Computed values

r2SCAN predicts that the (100) surface plane of Pd4S (tetrapalladium sulfide) [P-42_1c] (t_film = 10.2 Å) has a density of states within about 0.2 eV of the Fermi level of 0.787 states/eV per atom.

revPBE gives the (11-20) surface of CdZn [P-6m2] (7.3 Å film) a density of states within about 0.2 eV of the Fermi level of 0.436 states/eV per atom.

r2SCAN gives a CoFe(100) slab [Cmmm] (t_film = 8.3 Å) a density of states within about 0.2 eV of the Fermi level of 0.613 states/eV per atom, a spin polarisation near the Fermi level of -51.72 % and a largest spin moment on one atom of 3.120 μB.

PBE predicts that a Ti2Mo2CN(100) slab [Imm2] (t_film = 8.4 Å) has a density of states within about 0.2 eV of the Fermi level of 0.762 states/eV per atom.

r2SCAN predicts that a (100) surface slab of AgIn (thickness: approx. 7 Å, indexing: ordered cell, substitution: Sn for outermost In) has a density of states within about 0.2 eV of the Fermi level of 0.545 states/eV per atom.

PBE gives a tetragonal rutile vanadium(IV) oxide(001) slab (t_film = 7.1 Å) a density of states within about 0.2 eV of the Fermi level of 0.452 states/eV per atom, a spin polarisation near the Fermi level of 95.26 % and a largest spin moment on one atom of 0.989 μB.

r2SCAN gives a PdNiIn3(11-20) slab [P3m1] (t_film = 8.9 Å) a density of states within about 0.2 eV of the Fermi level of 0.420 states/eV per atom.

PBE predicts that an ordered Hf0.5Ti0.5C(10-10) slab [R-3m] (t_film = 4.6 Å) has a density of states within about 0.2 eV of the Fermi level of 0.847 states/eV per atom.

PBE gives a Ni3Cu(100) slab [I4/mmm] (t_film = 5.3 Å) a density of states within about 0.2 eV of the Fermi level of 1.545 states/eV per atom, a spin polarisation near the Fermi level of -74.24 % and a largest spin moment on one atom of 0.709 μB.

PBE gives the (100) surface of MnP-type NiSi [Pnma] (7.7 Å film) a density of states within about 0.2 eV of the Fermi level of 0.581 states/eV per atom.

PBEsol gives alpha-elemental bismuth (remark: doubtful) a density of states within about 0.2 eV of the Fermi level of 0.081 states/eV per atom.

LDA gives the (010) surface of PtPdGe2 [P21/m] (5.5 Å film) a density of states within about 0.2 eV of the Fermi level of 0.465 states/eV per atom.

r2SCAN gives ordered W0.5Mo0.5Si2 [Cmmm] (remark: doubtful) a density of states within about 0.2 eV of the Fermi level of 0.073 states/eV per atom.

PBEsol predicts that a (0001) surface slab of Ag (elemental silver) (thickness of about 7 Å, with substitution of the outermost Ag by Au) has a density of states within about 0.2 eV of the Fermi level of 0.302 states/eV per atom.

RPBE gives Au3Bi [Pmmn] a density of states within about 0.2 eV of the Fermi level of 0.435 states/eV per atom.

rev-vdW-DF2 predicts that a ScZr2C3(001) slab [I4/mmm] (t_film = 20.8 Å) has a density of states within about 0.2 eV of the Fermi level of 0.399 states/eV per atom.

r2SCAN predicts that a Pt2NiCuAl5(11-20) slab [P3m1] (t_film = 8.1 Å) has a density of states within about 0.2 eV of the Fermi level of 0.492 states/eV per atom.

PBEsol predicts that Ta3Ge4Si2 [C222] has a density of states within about 0.2 eV of the Fermi level of 0.382 states/eV per atom, a shear modulus (Hill average) of 127.8 GPa, a Young's modulus (Hill average) of 308.9 GPa, a Poisson's ratio (Hill average) of 0.209, a longitudinal speed of sound in a polycrystal of 5.698 km/s and a transverse speed of sound in a polycrystal of 3.457 km/s.

LDA gives AlIr [R-3m] a density of states within about 0.2 eV of the Fermi level of 0.513 states/eV per atom and a mean Fermi velocity of 7.022 10⁵ m/s.

RPBE gives a hexagonal close-packed zirconium(10-10) slab (t_film = 11.0 Å) a density of states within about 0.2 eV of the Fermi level of 1.355 states/eV per atom.

PBE predicts that a CuSi2P3(11-20) slab [P3m1] (t_film = 5.6 Å) has a density of states within about 0.2 eV of the Fermi level of 0.460 states/eV per atom.

LDA gives a sheet of 1T-TiSe2 [P-3m1] (4 layers) a density of states within about 0.2 eV of the Fermi level of 0.308 states/eV per atom.

LDA predicts that a (001) surface slab of Al (aluminium) (approximately 10 Å thick) has a density of states within about 0.2 eV of the Fermi level of 0.485 states/eV per atom.

PBEsol gives the (11-20) surface plane of PtSb2 (platinum diantimonide) [P-3m1] (t_film = 9.8 Å) a density of states within about 0.2 eV of the Fermi level of 0.597 states/eV per atom.

LDA predicts that an α-moly disilicide(001) slab [I4/mmm] (t_film = 7.8 Å) has a density of states within about 0.2 eV of the Fermi level of 0.504 states/eV per atom.

PBEsol gives an ordered W0.4Mo0.6(100) slab [C2/m] (t_film = 12.8 Å) a density of states within about 0.2 eV of the Fermi level of 0.738 states/eV per atom.

LDA gives a (010) surface slab of TiSi (titanium monosilicide) (thickness of about 9 Å, with substitution of the outermost Si by C) a density of states within about 0.2 eV of the Fermi level of 0.500 states/eV per atom.

PBE gives the (111) surface plane of Fe (elemental iron) [Im-3m] (t_film = 12.7 Å) a density of states within about 0.2 eV of the Fermi level of 1.126 states/eV per atom, a spin polarisation near the Fermi level of 30.43 % and a largest spin moment on one atom of 2.532 μB.

PBE gives a (001) surface slab of NiCu4 (around 11 Å thick, {311} surface in the parent cubic setting, substitutional Al on the outermost Cu sites) a density of states within about 0.2 eV of the Fermi level of 0.440 states/eV per atom.

PBEsol+D3(BJ) gives AgCu2 [P-3m1] a density of states within about 0.2 eV of the Fermi level of 0.296 states/eV per atom and a mean Fermi velocity of 11.03 10⁵ m/s.

PBEsol gives a B1 scandium monophosphide(001) slab (t_film = 10.6 Å) a density of states within about 0.2 eV of the Fermi level of 0.142 states/eV per atom.

PBE predicts that PdNiSi2 [P2_1/m] has a density of states within about 0.2 eV of the Fermi level of 0.303 states/eV per atom.